Fe3Au8 in C2/m, monoclinic was studied in SevenNet-l3i5 (machine-learned potential) (remark: doubtful: it relaxed to a cell whose proportions differ from the given one's by over 8%), where its bulk modulus equals 137 GPa.

Co2PdPt2 in C2/m, monoclinic was studied in PET-OMat-S (machine-learned potential), where its bulk modulus equals 179 GPa.

Within PET-OMat-S (machine-learned potential), Hf4ZrAg5 in P4/mmm is found to have a bulk modulus of 105 GPa.

Within PET-OMat-S (machine-learned potential), PtCoNi2B4 in Pm, monoclinic is found to have a bulk modulus of 268 GPa.

Within PBEsol, LaRuSn in P4/nmm, tetragonal is found to have a bulk modulus of 74 GPa.

LiMgPdPb in F-43m, cubic was studied in PBEsol, where its bulk modulus equals 69 GPa.

Within MACE-MPA-0 (machine-learned potential), CdSbSe2Cl in C2/m, monoclinic is found to have a bulk modulus of 15 GPa.

Within SevenNet-l3i5 (machine-learned potential), Ti4MnMoNi2 in P4/mmm is found to have a bulk modulus of 179 GPa.

Within PET-MAD-S 1.6 (machine-learned potential), Ti3WCu2 in P4/mmm, tetragonal is found to have a bulk modulus of 135 GPa.

Within PBEsol, ordered Rb0.5K0.5BaSb in P-6m2, hexagonal is found to have a bulk modulus of 24 GPa.

Within PET-OMat-S (machine-learned potential), Co8NiPd in P3m1 is found to have a bulk modulus of 165 GPa.

MgCd2Sn2Se5 in R-3m, rhombohedral (R-3m configuration, 20% heteroatomic pairs) was studied in PET-OMAD-S (machine-learned potential), where its bulk modulus equals 59 GPa.

Within MACE-MPA-0 (machine-learned potential), Na4Y2ScInTe8 in C2/m, monoclinic is found to have a bulk modulus of 26 GPa.

Within PBEsol, KGaS2 (potassium thiogallate) in I-42d, tetragonal is found to have a bulk modulus of 32 GPa.

Al3In3P2Bi3Sb in Pmm2, orthorhombic was studied in PET-OMAD-S (machine-learned potential), where its bulk modulus equals 48 GPa.

Within rVV10, PPbF7 in P-1, triclinic is found to have a bulk modulus of 37 GPa.

Ir7Pb in Fm-3m, cubic was studied in SG4, where its bulk modulus equals 330 GPa.

C5H13Cl3N2Mn in P21, monoclinic was studied in SevenNet-0+D3(BJ) (machine-learned potential), where its bulk modulus equals 15 GPa.

FeI4 in I-42m, tetragonal was studied in rVV10, where its bulk modulus equals 16 GPa.

ScCuS2 in R-3m, rhombohedral was studied in HSE06, where its bulk modulus equals 68 GPa.

Sc3Fe2Au in P4/mmm, tetragonal was studied in PBEsol, where its bulk modulus equals 126 GPa.

TaVAl6 in Amm2, orthorhombic was studied in PET-OMAD-S (machine-learned potential), where its bulk modulus equals 127 GPa.

Within PBEsol, CuGa2SbS2 in I-4m2, tetragonal is found to have a bulk modulus of 69 GPa.

Within r2SCAN, Ti2CoCu in I4/mmm, tetragonal (remark: doubtful) is found to have a bulk modulus of 136 GPa.

Li2Tl2SiS6 in Cc was studied in SevenNet-0 (machine-learned potential), where its bulk modulus equals 21 GPa.

Ni2Pd2Sn3 in Amm2 was studied in PBEsol, where its bulk modulus equals 112 GPa.

Within HSE06, GaAl3P3As in P3m1 is found to have a bulk modulus of 85 GPa.

Within HSE06, WTa5Ti2 in P-4m2, tetragonal is found to have a bulk modulus of 201 GPa.

Within MACE-MPA-0 (machine-learned potential), Pd2BiTe in P-6m2, hexagonal is found to have a bulk modulus of 82 GPa.

ScRh4Al3 in R-3m, rhombohedral was studied in r2SCAN, where its bulk modulus equals 195 GPa.

Within PET-MAD-S 1.6 (machine-learned potential), MgMoIr2 in P4/mmm, tetragonal is found to have a bulk modulus of 159 GPa.

Within r2SCAN, ZnPd2In in Fm-3m is found to have a bulk modulus of 146 GPa.